Simulation summary

With GGA-PBEsol, we obtain for ordered Ga0.25Al0.75N (P3m1, #156) (+0.8% uniaxial deformation along [0001]) a volume of 11 Å³ per atom.

Calculations on InBN2 (Pmmn, #59) with rev-vdW-DF2 yield a lattice constant a of 2.860 Å, a lattice constant b of 5.655 Å, a lattice constant c of 5.612 Å, a density of 5.621 g/cm³ and a mean distance to the nearest neighbour of 1.621 Å.